With DFT (r2SCAN), we obtain for Cr at the metal/ceramic-type coincidence boundary joining Cu(111) to the Si-terminated (111) face of 3C-SiC (most energetically favourable site, 1 impurity atom per 0.72 nm², cell matching 13:9, misorientation 13.9°, strain on SiC -1.4%/-1.4%) (remark: an idealized interface, with no sites tried inside the SiC) a shortest Cr-C distance from the solute of 2.41 Å, a shortest Cr-Cu distance from the solute of 2.54 Å, a shortest Cr-Si distance from the solute of 2.55 Å, a net atomic charge of the Cr solute (Bader) of 0.79 e, a Hirshfeld magnetic moment of the chromium solute of 3.15 Bohr magnetons and an atomic volume of the Cr solute (Voronoi) of 12.6 Å³.